First-principles data

Compound & Case & Theory & Remark & Result \\
\hline
4-layer stack of BN in Ab Ba Ac Ca stacking & anion positions in capital letters, lowest atomic plane first & DFT-LDA & not checked against measurements & V_2 − V_1 (mean electrostatic potential at each layer's atoms, layers numbered from the bottom) 19.5 mV; V_3 − V_2 (mean electrostatic potential at each layer's atoms, layers numbered from the bottom) 143.2 mV; V_4 − V_3 (mean electrostatic potential at each layer's atoms, layers numbered from the bottom) -12.8 mV \\
few-layer WS$_{2}$ (5 layers, stacked AbA CaC AbA CaC AbA) & anion positions in capital letters, lowest atomic plane first & r2SCAN+rVV10 & not checked against measurements & V_2 − V_1 (mean electrostatic potential at each layer's atoms, layers numbered from the bottom) 60.4 mV; sheet density of electrons donated by layer 1 to layer 2 above -1.73 ×10¹² cm⁻²; V_3 − V_2 (mean electrostatic potential at each layer's atoms, layers numbered from the bottom) -53.9 mV; sheet density of electrons donated by layer 2 to layer 3 above 1.73 ×10¹² cm⁻²; V_4 − V_3 (mean electrostatic potential at each layer's atoms, layers numbered from the bottom) 53.9 mV; sheet density of electrons donated by layer 3 to layer 4 above -1.73 ×10¹² cm⁻² \\
MoS$_{2}$ (3 layers, stacked AbA CaC AcA) & anion positions in capital letters, lowest atomic plane first & optB86b-vdW & not checked against measurements & V_2 − V_1 (mean electrostatic potential at each layer's atoms, layers numbered from the bottom) 64.9 mV; V_3 − V_2 (mean electrostatic potential at each layer's atoms, layers numbered from the bottom) -7.8 mV \\
5-layer stack of WSe2 in AbA BcB CaC AcA CaC stacking & anion positions in capital letters, lowest atomic plane first & rev-vdW-DF2 & not checked against measurements & V_2 − V_1 (mean electrostatic potential at each layer's atoms, layers numbered from the bottom) -42.6 mV; V_3 − V_2 (mean electrostatic potential at each layer's atoms, layers numbered from the bottom) -52.5 mV; V_4 − V_3 (mean electrostatic potential at each layer's atoms, layers numbered from the bottom) -1.2 mV; V_5 − V_4 (mean electrostatic potential at each layer's atoms, layers numbered from the bottom) -9.7 mV \\